Simulation summary

At the level of a mean-field microkinetic model on rev-vdW-DF2 (worse than guessing on published processes), thermal ALD of CoSi onto the (100) surface of CoSi, Co/Si-terminated, from cobaltocene, SiH₄ and H₂ in sequence (doses: 10 Pa for 2 s then 100 Pa for 10 s then 100 Pa for 10 s, with 5 s purges) (remark: this model missed its lab check; growth from the precursor alone may be false; the model has no sink for the precursor's carbon, so any that stays limits growth; self-limited growth, off the film's composition) shows a net Co growth per cycle (400 °C) of 1.8 atoms/nm² and a net Si growth per cycle (400 °C) of 3.6 atoms/nm².

According to a mean-field microkinetic model on r2SCAN+rVV10//rev-vdW-DF2 (worse than guessing on published processes), the thermal ALD process for CoSi₂ with CoH(PF₃)₄ as the first precursor and SiH₃N(CH₃)₂ as the second reactant on Si-terminated CoSi₂(111) (doses: 10 Pa for 2 s then 100 Pa for 10 s, with 5 s purges) (remark: this model missed its lab check; growth from the precursor alone may be false; saturation is unsure, as dense layers rebuild the surface; no growth of CoSi2, with solid C favoured; that may be false, as this functional puts deposition too far uphill) has a net Co growth per cycle (100 °C) of 0.00 atoms/nm², a net Si growth per cycle (100 °C) of 0.00 atoms/nm², a net Co growth per cycle (200 °C) of 0.00 atoms/nm², a net Si growth per cycle (200 °C) of 0.00 atoms/nm², a net Co growth per cycle (300 °C) of 0.00 atoms/nm² and a net Si growth per cycle (300 °C) of 0.00 atoms/nm².

At the level of a mean-field microkinetic model on r2SCAN+rVV10//rev-vdW-DF2 (worse than guessing on published processes), thermal atomic layer deposition of Co on Co(0001) using Co(tmeda)Cl₂ followed by Si₂H₆ (doses: 10 Pa for 2 s then 100 Pa for 10 s, with 5 s purges, tmeda: tetramethylethylenediamine) (remark: this model missed its lab check; the model has no sink for the precursor's carbon, so any that stays limits growth; some by-products' volatility is assumed; saturation is unsure, as dense layers rebuild the surface; no growth of Co, with solid CoSi favoured; that may be false, as this functional puts deposition too far uphill) shows a net Co growth per cycle (300 °C) of 0.020 atoms/nm².